According to DFT (r2SCAN), tetragonal ScInN<sub>2</sub> in P4/mmm, tetragonal (+0.5% uniaxial deformation along [110]) has an a-axis lattice constant of 3.244 angstrom, a length of lattice vector c of 4.617 angstrom, a ρ of 6.418 g/cm3, an average nearest-neighbour interatomic distance of 2.287 angstrom, a shortest bond length from Sc to its first coordination sphere of 2.287 angstrom and a distance from scandium to the furthest atom in its first coordination sphere of 2.308 angstrom.